boron-doped Ga0.75Sc0.25N, hexagonal BN-like polymorph with planarity enforced, 12.5% cation-site doping, fully relaxed, single Ga30Sc12B6N48 SQS / r²SCAN (remark: not checked against measurements) / lattice parameter a 3.302 Å / c-axis lattice constant 4.814 Å
polar orthorhombic (Pca21) Hf0.5Zr0.5O2 with Al on 3.12% of the cation sites, Sc on 3.12% of the cation sites and compensating vacancies on 1.56% of the O sites, stress-free, one quasi-random Hf15Zr15AlScO63 cell / GGA-PBEsol (remark: not checked against measurements) / lattice parameter a 5.237 Å / unit-cell dimension along the b axis 5.032 Å / c-axis lattice constant 5.063 Å
rock salt GaN with Lu on 16.7% of the cation sites, stress-free, one quasi-random Ga40Lu8N48 cell / LDA (remark: not checked against measurements) / lattice parameter a 4.286 Å
perovskite-structured SrTiO3, (110) film clamped to the lattice of CaRuO3, space group Imm2, pseudocubic axes a ≤ b / GGA-PBEsol (remark: not checked against measurements) / lattice parameter a 3.881 Å / length of lattice vector b 3.881 Å / c lattice parameter 3.808 Å / V/f.u. 57.32 Å3 / mean bridging-anion bond angle between neighbouring octahedra 168.6 ° / maximum lattice angle deviation from 90° 2.1 °
polar orthorhombic (Pca21) ZrO2 with Sr on 3.12% of the cation sites and compensating vacancies on 1.56% of the O sites, (111) film at -1% biaxial strain, one quasi-random Zr31SrO63 cell / r2SCAN+rVV10 (remark: not checked against measurements) / lattice parameter a 5.259 Å / unit-cell dimension along the b axis 5.048 Å / c-axis lattice constant 5.088 Å
Cu3AsSe4 [I-42m] / r²SCAN / lattice parameter a 5.566 Å / c lattice constant 11.058 Å [experiment: a = 5.57, c = 10.957 Å (tetragonal, sphalerite-like)]
chromium-doped AlN, hexagonal BN-like polymorph with planarity enforced, 33.3% cation-site doping, fully relaxed, single Al32Cr16N48 SQS / GGA-PBEsol (remark: not checked against measurements; an electronic state is unsure) / lattice parameter a 3.348 Å / c-axis lattice constant 4.109 Å
anatase TiO2 with 1 Al for Ti and 1 F for O in 8 formula units, lowest arrangement found, stress-free, space group Cm, the ideal anatase cell's axes a ≤ b / r2SCAN+rVV10 (remark: not checked against measurements) / lattice parameter a 3.757 Å / length of lattice vector b 3.765 Å / c lattice parameter 9.490 Å / V/f.u. 33.55 Å3 / maximum lattice angle deviation from 90° 0.1 °